When PtPdSe2S2 [P21] (+3% uniaxial strain along [100]) is calculated with rev-vdW-DF2, the cell volume per atom is 21.0 Å3/atom.
When CaCd₂P₂ [P3̄m1] (under biaxial strain of +2% in the (0001) plane, other dimensions fixed) is calculated with PBEsol, the ⟨dNN⟩ is 2.713 angstrom, the min. Ca–1NN distance is 3.007 angstrom and the longest Ca bond length in the first coordination shell is 3.007 angstrom.
When In₂GaN₂As [Imm2] is calculated with PBEsol (remark: without LO-TO splitting), the maximum zone-center phonon frequency (no LO-TO splitting) is 557 cm-1.
When Be₂NiAgAl₂ [Pm] (12 GPa) is calculated with PET-OMAD-S (machine-learned potential), the cell volume per atom is 11.8 Å3/atom.
When tin(IV) fluoride (SnF₄) [I4/mmm] (under biaxial strain of +1.6% in the (001) plane, other dimensions fixed) is calculated with PET-OMAD-S+D3(BJ) (machine-learned potential), the strain energy Es is 5.663 meV/atom and the mean in-plane stress σ∥ (positive = tensile) is 4.109 GPa.
We ran PBE on Y₃Co₂Si₂ [Pbcm] and found that its largest local spin magnetic moment μ_spin is 0.000 μ_B.
We ran MACE-MPA-0 (machine-learned potential) on Eu₃CoO₄ [Pm3̄m] and found that its longitudinal acoustic velocity (polycrystalline average) is 4.744 km/s, its polycrystalline shear wave velocity is 2.783 km/s and its Debye temperature from elastic wave velocities is 372.9 K.
We ran rev-vdW-DF2 on In₄C₂Ge [R3m] and found that its cell volume per atom is 20.8 Å3/atom.